First-principles data

C54 TiSi$_2$ (101) twin boundary with Co substituting for Si, 2.49 solutes/nm², a < b < c setting by DFT (LDA) (remark: the functionals differ on the solute's moment) => magnetic moment of the Co solute 0.31 μB